Compound & Symmetry & System & experimental value & Theory & Remark & Result \\
\hline
beta-silver gallium oxide & - & Al$_{Ga}$, 1/8 substitution & undoped AgGaO2 (β, Pna21): band gap = 2.1 eV & DD-RSH-CAM & - & computed widest gap near the Fermi level 3.093 eV; computed gap between filled and empty levels 3.093 eV \\
BiAsSe$_{3}$ & - & isolated sheet & - & LDA & - & computed widest gap near the Fermi level 0.666 eV; computed gap between filled and empty levels 0.666 eV \\
tetragonal Cs$_{2}$V$_{5}$O$_{13}$ & I4mm, no. 107 & neutral Ne$_{i}$, 40-atom host supercell & - & HSE & doubtful & computed widest gap near the Fermi level 2.208 eV \\
triclinic Ga$_{2}$AlPSb$_{2}$ & P1, no. 1 & As$_{P}$ (next to 3 Al and 1 Ga), 1/6 substitution & - & HSE & - & computed widest gap near the Fermi level 0.905 eV; computed gap between filled and empty levels 0.905 eV \\
orthorhombic vanadium monoselenide (VSe) & Cmcm, no. 63 & Cu$_{V}$, 1/16 substitution & - & HSE & doubtful: the moment doesn't fit the electron count, so bands are partly filled on this k-mesh & computed widest gap near the Fermi level 2.059 eV; computed gap between filled and empty levels 0.000 eV; net spin moment of the cell 2.252 μB; largest spin moment on one atom 2.560 μB \\
orthorhombic Sc$_{3}$In$_{2}$AlN$_{6}$ & Pmm2, no. 25 & neutral V$_{In}$ (site 1 of 2), 48-atom host supercell & - & LC-ωPBE & doubtful: the moment doesn't fit the electron count, so bands are partly filled on this k-mesh & computed widest gap near the Fermi level 2.095 eV; computed gap between filled and empty levels 0.000 eV; net spin moment of the cell 1.75 μB; largest spin moment on one atom 0.685 μB \\
triclinic Pb$_{2}$Sn$_{3}$HgS$_{6}$ & P1, no. 1 & neutral V$_{Sn}$ (site 1 of 3), 36-atom host supercell & - & SCAN0 & doubtful & computed widest gap near the Fermi level 1.347 eV; computed gap between filled and empty levels 1.347 eV \\
monoclinic calcium metaniobate (CaNb$_{2}$O$_{6}$) & C2/m, no. 12 & neutral V$_{Ca}$, 36-atom host supercell & - & HSE & - & computed widest gap near the Fermi level 3.691 eV; computed gap between filled and empty levels 0.178 eV; net spin moment of the cell 2 μB; largest spin moment on one atom 0.502 μB \\